Ni₂NpSi₂ [I4/mmm] was studied in r2SCAN, where its net moment equals 0.00 μB per atom. Ga₂ZnLi₆ [R3̄m] was studied in r2SCAN, where its theoretical band gap equals 0.00 eV.